* zincblende GaP in F-43m, no. 216, H_{i}-V_{Ga} associate, charge -1, spin 1/2, about Cs symmetry, nucleus: P with 4 Ga at 2.36 to 2.38 Å, 3.8 Å from the atom with the most spin: HSE06 (remark: the isotropic part lacks core polarization) isotropic ³¹P hyperfine coupling a 34.3 MHz, axial ³¹P hyperfine coupling b (A∥ = a + 2b) 16.0 MHz